Computed values

RPBE run on diffusion of the pair of substitutional Fe and a vacancy on Ti sites along the Σ5 (310)[001] symmetric tilt grain boundary in rock-salt TiN (remark: not checked against measurements) finished: energy change on moving the defect from bulk TiN to the boundary (negative if energetically favourable) = -1.12 eV